Calculated properties

B3 Ca5 F1 O9 (Cm, monoclinic), [010] axis strained uniaxially by +1.5%; MACE-MPA-0 (machine-learned potential); elastic strain energy: 1.027 meV per atom; uniaxial stress (tension positive): 1.689 GPa
La3Zn2Ge (Cmmm); HSE; lowest ω_opt(Γ) (< 0 if imaginary): 19.80 cm-1